Task: estimate the HSE06-D3(BJ)//r2SCAN+rVV10 with a CCSD(T) cluster correction result for the etch step (*O)3Si(OH) + HF(g) → (*O)2SiF(OH) + *OH (HF breaking the Si-O back bond) on SiO2 (amorphous, free surface OH: 1.4 nm⁻²) (reacting Si initially has O nearest neighbors at 1.62, 1.63, 1.65 and 1.66 Å and loses its bond to the one at 1.66 Å, 1.45 nm² cell) (remark: r2SCAN+rVV10 missed its lab check on barriers; one patch of a glass that a learned potential made; one site of one small amorphous model; the surface is metastable, as it has a lower form).
Answer: activation barrier (from the adsorbed state) 0.95 eV

Task: estimate the HSE06-D3(BJ)//r2SCAN+rVV10 result for the etch step (*Ge)2(*GeH)GeCl + H2O(g) → (*Ge)2GeCl(OH) + *GeH2 (H2O breaking the Ge-Ge dimer bond) on Ge(100)-(2×1), with one H on each dimer atom (1.28 nm² cell) (remark: r2SCAN+rVV10 missed its lab check on barriers).
Answer: activation barrier (from the adsorbed state) 1.31 eV, transition-state energy (relative to the separated reactants) 1.04 eV and reverse barrier 1.01 eV